Simulation summary

| compound | space group | method | result | lab value |
|---|---|---|---|---|
| Lu2TiO5 | C2/m, #12 | r²SCAN | ΔE_f -3.67 eV/atom | - |
| Tm2Te3 | Fddd, #70 | r2SCAN+rVV10 | shear modulus of elasticity 26 GPa; Young's modulus E 64 GPa | - |
| Ba2Fe6O11 | C2/m, #12 | r2SCAN+U | ΔE_f -1.99 eV/atom | - |
| CaO6 | C2/m, #12 | r²SCAN | total magnetic moment per atom 0.00 μ_B/atom | - |
| Pb2CuF6 | Cmce | r²SCAN | total magnetic moment per atom 0.11 μ_B/atom | - |
| Ce2NiGe6 | C2/m | r²SCAN | ΔE_f -0.57 eV/atom | - |
| AgScTe2 | P-3m1, #164 | r2SCAN+rVV10 | volume per atom 26.0 Å3/atom | - |
| YPb | I41/amd, #141 | the RPA on formation and cohesion (on PBEsol's orbitals) | RPA formation energy -0.64 eV/atom; E_coh (RPA) 4.06 eV/atom | - |
| Sn3Br2Cl4 | Amm2, #38 | HSE06 | calculated band gap 3.40 eV | - |
| YBiUO6 | P3m1 | r2SCAN+rVV10 | total magnetic moment per atom 0.00 μ_B/atom | - |
| Fe4F11 | P1, #1 | r2SCAN+U | crystallographic density D_x 3.28 g cm⁻³; decomposition energy (negative if stable) 70 meV per atom | - |
| TlBiHgTe3 | Cmcm, #63 | r2SCAN+rVV10 | volume per atom 32.7 Å3/atom | - |
| RbNi(SeH)Se | Fmm2, #42 | r²SCAN | ε_elec from r2SCAN 7.13 | - |
| AlN | - | HSEsol | calculated smallest direct gap 5.68 eV; crystallographic density D_x 3.32 g cm⁻³; decomposition energy (negative if stable) -1594 meV per atom | band gap 5.9 eV (wurtzite, 300 K), density 3.255 g/cm³ (ceramic, 98-99.8% purity) |
| Ge4Te3Se | R3m | r2SCAN+rVV10 | crystallographic density D_x 5.92 g cm⁻³; decomposition energy (negative if stable) 47 meV per atom; atomization energy per atom 3.37 eV/atom | - |
| Zn2SiSe4 | I-42m | HSE06 | total magnetic moment per atom 0.00 μ_B/atom | - |